| Crystal | Space group | System | Theory | Remark | Defect–dislocation binding energy for q = 0, positive for attraction [eV] |
|---|---|---|---|---|---|
| cubic silicon carbide | #216 | oxygen interstitial at the Si-core 90-degree Shockley partial, Burgers vector 1/6⟨112⟩, line along ⟨110⟩, glide plane (111), core structure: glide set, with the double-period reconstruction, one defect per 12.3 Å of line | r2SCAN meta-GGA | this method missed its lab check in Si | 3.60 |
| cubic silicon | #227 | interstitial O at the Frank partial of vacancy type, Burgers vector 1/3⟨111⟩, line along ⟨110⟩, fault plane (111), core structure: 5/7 ring, with every atom fourfold, one defect per 15.4 Å of line | dielectric-dependent r²SCAN hybrid on r²SCAN geometries | the same calculation in r2SCAN missed its lab check | 1.45 |